DFT results

* LaZn2Sb (P4/mmm, tetragonal): vdW-DF-C09 mean density of states in a window of roughly ±0.2 eV centred on E_F 0.444 states/eV per atom, average band velocity magnitude at E_F 5.826 10⁵ m/s
* SrAg2S2 (P-3m1, trigonal): PET-OMat-S (machine-learned potential) shear modulus (VRH average) 22.25 GPa, polycrystalline Young's modulus (Hill) 58.91 GPa, elastic stiffness c11 92.06 GPa, elastic stiffness c12 40.69 GPa, elastic stiffness c13 37.44 GPa, elastic stiffness c33 87.26 GPa